At the DFT-LDA level, LaO6ScY2 (R3) (under uniaxial strain of -1% in the [11-20] direction) shows a calculated band gap of 4.28 eV.
At the GGA-PBEsol level, Ge2NiRu (P2_1) ((010) plane strained biaxially by -2.4%, remaining dimensions unchanged) shows a mean distance to the nearest neighbour of 2.390 Å, a shortest distance from Ru to its first shell of neighbours of 2.398 Å and a longest distance from Ru to its first shell of neighbours of 2.964 Å.